Computed values

formula	space group	case	functional	remark	result
M'-yttrium tantalate	-	Na_{Y}, 1 out of 4	PBEsol	-	net magnetic moment of the simulation cell (spin only) 1.995 μB; maximum local spin moment 0.421 μB
ordered RbMg0.5Cd0.5F3	Fm-3m	neutral v_{Rb}, 30 atoms/cell	PBEsol	-	net magnetic moment of the simulation cell (spin only) 1 μB; maximum local spin moment 0.072 μB
wurtzite gallium arsenide	P6_3mc	Ca_{Ga}, 1 out of 18	r²SCAN	doubtful	net magnetic moment of the simulation cell (spin only) 0.250 μB; maximum local spin moment 0.023 μB
phosphorus pentabromide	Pbcm	neutral v_{Br} (site 1 of 4), 48 atoms/cell	PBEsol	-	net magnetic moment of the simulation cell (spin only) 1 μB; maximum local spin moment 0.187 μB
Ba3SrNb2O9	P-3m1	Na_{Ba} (12-fold site), 1 out of 9	mBEEF	-	net magnetic moment of the simulation cell (spin only) 1 μB; maximum local spin moment 0.135 μB
La2FeCoO6	R-3	Sn substituting for Co, 1 in 4	r²SCAN+rVV10	doubtful	net magnetic moment of the simulation cell (spin only) 19 μB
orthorhombic CuSiO3 (copper metasilicate)	No. 51	boron-on-copper substitution, 1 out of 8	M06-2X	not the ground state	net magnetic moment of the simulation cell (spin only) 6 μB; maximum local spin moment 0.847 μB
thortveitite-type indium disilicate	-	Fe_{Si}, 1 out of 8	optB86b-vdW+U	-	net magnetic moment of the simulation cell (spin only) 3.999 μB; maximum local spin moment 3.627 μB